Formula & Space group & System & Functional & Remark & Theoretical E$_{g}$ [eV] \\
\hline
ordered W$_{0.5}$Mo$_{0.5}$O$_{3}$ & Amm2 & +3% uniaxial strain along [010] & r2SCAN & - & 1.95 \\
HfSnS$_{4}$ & P-3m1 & +1% uniaxial strain along [11-20] & HSE06@PBE & - & 1.78 \\
Mg2HfSnO6 & Fm-3m & at 4.5 GPa & optB88-vdW & - & 1.15 \\
WMoSeTe$_{3}$ & P3m1 & at 2 GPa & GW (G0W0@PBE) & doubtful & 0.85 \\